Task: estimate the r2SCAN+rVV10 result for manganese on the lithium site (Mn_{Li}) (site 2 of 2) in Cs2Li3GaO4 (space group Ibam, No. 72) (1 in every 12 substituted).
Answer: net spin moment of the cell 4.032 μB and largest spin moment on one atom 3.690 μB

Task: estimate the PBEsol result for the (001) surface of ZrPtGa2 (space group Pnma) (19.7 Å film).
Answer: density of states within about 0.2 eV of the Fermi level 0.387 states/eV per atom

Q: What does HSEsol give for the (010) surface of La2MnNiO6 (space group P21/c) (8.1 Å film)?
A: The largest spin moment on one atom is 2.796 μB.

Task: estimate the vdW-DF-C09 result for a neutral O vacancy in TlCrC2O6 (space group R-3) (30-atom cell).
Answer: net spin moment of the cell 9 μB and largest spin moment on one atom 2.891 μB

Task: estimate the HSE06 result for a LaPtPdIn(11-20) slab (space group P-6m2, No. 187) (film 4.6 angstroms in thickness).
Answer: theoretical band gap 0.00 eV

Q: What does PBEsol give for a Ca4Pd2N(100) slab (space group I4/mmm, No. 139) (film 4.7 angstroms in thickness)?
A: The mean distance to the nearest neighbour is 2.498 Å, the distance between the film's outermost nuclei is 2.596 Å and the shortest distance between two atoms is 2.296 Å.

Q: What does r2SCAN give for MgCdZnTe3 (space group Cm, No. 8)?
A: The energy of formation is -0.72 eV per atom.

Q: What does r2SCAN give for a neutral V vacancy in ScVF6 (space group Fm-3m) (32-atom cell, from the pure elements) (remark: doubtful: the run may have ended in a false, metastable or unconverged electronic or spin state)?
A: The defect formation energy is 11.44 eV.

Q: What does HSE06 give for an YScCr2O8(100) slab (space group I-4m2, No. 119) (film 10.4 angstroms in thickness) (remark: doubtful: it includes the strain energy of another functional's geometry)?
A: The surface energy is 0.49 J/m².

Task: estimate the r2SCAN result for Cs4RhO4 (space group C2/m) (remark: doubtful).
Answer: mean electron mass 3.04 electron masses

Task: estimate the PBEsol result for TaNiGa (space group I4mm, No. 107).
Answer: theoretical band gap 0.00 eV

Q: What does PBEsol give for a NiSe(0001) slab (space group P6_3/m, No. 176) (film 3.7 angstroms in thickness)?
A: The ionization potential is 5.12 eV.

Q: What does HSE06 give for a CoPt2(110) slab (space group I4/mmm, No. 139) (film 9.6 angstroms in thickness)?
A: The net moment is 0.94 μB per atom.

Task: estimate the HISS result for hafnium on the tantalum site (Hf_{Ta}) (next to 2 Nb, 2 Ta and 4 W) in Ta2NbW5 (space group P2/m, No. 10) (12.5% Hf-doped).
Answer: density of states within about 0.4 eV of the Fermi level 0.529 states/eV per atom

Q: What does PBEsol+DMFT give for CoCuSn4 (space group R-3m, No. 166)?
A: The largest lasting moment of a d shell in the paramagnet is 0.114 μB, the largest instantaneous moment of a d shell is 1.346 μB and the mass enhancement of the quasiparticles is 1.175.

Q: What does HSE12s give for a KAuSe(010) slab (space group Cmcm, No. 63) (film 12.2 angstroms in thickness)?
A: The theoretical band gap is 2.76 eV.